compound & symmetry & theory & result \\
\hline
Mn$_{2}$Cu$_{3}$Ge & P6$_{3}$/mmc & DFT-r2SCAN & mean Mn Bader volume 12.7 Å^3; mean Cu Bader volume 12.9 Å^3; mean Ge Bader volume 16.2 Å^3 \\
Ta$_{5}$Nb$_{2}$Ni$_{6}$ & R$\bar{3}$m & DFT-r2SCAN & mean Ta Bader volume 15.4 Å^3; mean Nb Bader volume 15.0 Å^3; mean Ni Bader volume 13.1 Å^3 \\